First-principles data

[rev-vdW-DF2] adsorbed CH3C(O)NCH2 on Ni(111) (remark: this method missed its lab check on binding energies): harmonic-oscillator adsorption free energy at 10 Pa, 200 °C = -0.71 eV, harmonic-oscillator adsorption free energy at 10 Pa, 300 °C = -0.41 eV, harmonic-oscillator adsorption free energy at 10 Pa, 400 °C = -0.12 eV
[RPBE] O vacancy near the interface of SiO2 on Si0.75Ge0.25(001) at the in-plane lattice constant of Si, 0.9 Å into the Si0.75Ge0.25 from interface 1, total charge 0, reaction: Si-Si + H2 → Si-H + H-Si (remark: one path at one site in one model; not checked against measurements): transition-state energy, ETS, with the bare neutral site and H2 in the gas phase as the energy zero = 1.95 eV, EFS − E(site⁰) − E(H2, gas) = 0.20 eV
[PBE0-D3(BJ)//ωB97X-D3(BJ)] gaseous GeF3(OH), name: trifluoro(hydroxy)germane (remark: not checked against measurements): vertical ionisation energy (VIE) = 13.43 eV, adiabatic ionization energy = 12.46 eV, adiabatic electron affinity (AEA) = 1.12 eV, E(neutral) − E(anion) at the anion's equilibrium geometry = 3.37 eV
[ωB97X-D3(BJ)] gaseous MgEt2⁻, doublet, anion of: diethylmagnesium: Mg–C distance (center to ligand) = 2.159 angstrom, carbon–magnesium–carbon angle = 120 °
[HSE06+rVV10 on r2SCAN+rVV10 geometries] one Ni atom on free-standing nanoporous graphene with a pore made by removing one carbon hexagon, its 6 rim atoms replaced by O (remark: the same calculation in r2SCAN+rVV10 missed its lab check): maximum binding energy over all sites, relative to the free atom (positive = bound) = 0.79 eV, most favorable site energy, adatom on the perfect sheet as reference = -0.22 eV
[PBEsol on HSE06 geometries] beta-Si3N4 (P6_3/m, no. 176), Mn atom occupying a Si lattice site, charge 0, spin 3/2, about Cs symmetry, nucleus: Si with 4 N at 1.69 to 1.74 Å, 2.97 Å from the atom with the most spin, mean of 2 alike (remark: the isotropic part lacks core polarization): isotropic part of the ²⁹Si hyperfine tensor = -8.65 MHz, ²⁹Si dipolar hyperfine coupling T (A∥ = a_iso + 2T) = -0.73 MHz
[DFT-r2SCAN] amorphous indium gallium zinc oxide with an atomic ratio of In:Ga:Zn = 5:1:6, metal with a share of the trapped electrons at an O vacancy holding one H (charge -1; with two electrons trapped on metals) (remark: such values missed their lab check, which had only other elements; a learned potential made the glass; most sites may ionize in a larger cell; some sites aren't minima in HSE06; some sites include a lasting rearrangement of the glass; most sites are probably less stable than at charge +1): average absolute ¹¹⁵In quadrupole coupling constant C_Q for the 5 sites where In is bonded to 4 O = 203 MHz
[r2SCAN with semicore states] amorphous InGaZnO4 with a low mass density of 5.24 g cm⁻³, Zn atom (bonded to 4 O at 1.89 to 2.05 Å) (the lower in coupling of 2 such), defect-free, quenched sample 1 (remark: such values missed their lab check; a learned potential made the glass): QCC C_Q for Zn-67 = 17.5 MHz